{"formula": "3C-SiC", "sg": "F-43m", "case": "B on Si's site next to B on Si's site, in its lowest form at each charge", "xc": "HSE", "remark": "not checked against measurements", "(-1/0) charge transition level above the VBM [eV]": 1.04, "pressure coefficient of ε(0/-1) − EV [meV/GPa]": -3, "pressure coefficient of EC − ε(0/-1) [meV/GPa]": 0}
{"formula": "m-HfO₂", "case": "vacancy–vacancy complex (VO–VO), charge-state-specific ground-state geometry", "xc": "r²SCAN", "remark": "its two charges lie on unlike sites or axes; not checked against measurements", "(0/+1) charge transition level above the VBM [eV]": 3.40, "pressure coefficient of ε(+1/0) − EV [meV/GPa]": 6, "pressure coefficient of EC − ε(+1/0) [meV/GPa]": -1}
{"formula": "2H-MoS₂", "case": "substitutional niobium impurity at the molybdenum site (NbMo)", "xc": "HSE", "remark": "may be too deep; less sure for a partly filled d or f shell; this method missed its lab check", "(-1/0) charge transition level above the VBM [eV]": 0.12, "(-1/0) charge transition level below the CBM [eV]": 1.32}
{"formula": "alpha-Si₃N₄", "sg": "P31c, #159", "case": "substitutional arsenic impurity at the nitrogen site (AsN), substitutional on Wyckoff letter c (multiplicity 6), silicon coordination number 3, mean neighbour distance 1.73 Å", "xc": "r2SCAN with HSE06 band edges", "remark": "a charge may not be stable; an unsure finite-size correction; the carriers may be the host's own; the host's gap may be too narrow", "(+2/+4) charge transition level above the VBM [eV]": 0.08, "(+2/+4) charge transition level below the CBM [eV]": 6.05}
{"formula": "nitrogen-on-oxygen substitutional defect in InGaZnO₄ (amorphous, low density, 5.53 g/cm³)", "case": "at an O site originally bonded to Ga at 1.88 Å, Zn at 1.99 Å, Ga at 2.02 Å, In at 2.31 Å", "xc": "HSE", "remark": "a learned potential made the glass; not checked against measurements, and a related check on crystals missed; one site in one model", "(-1/+1) charge transition level above the VBM [eV]": 1.72}
{"formula": "monoclinic ZrO2", "sg": "P21/c", "case": "Fe on Zr's site", "xc": "DD-RSH-CAM", "remark": "less sure for a partly filled d or f shell; this method missed its lab check", "(+1/+2) charge transition level above the VBM [eV]": 1.10, "(+1/+2) charge transition level below the CBM [eV]": 5.19, "(-2/-1) charge transition level above the VBM [eV]": 4.45, "(-2/-1) charge transition level below the CBM [eV]": 1.84}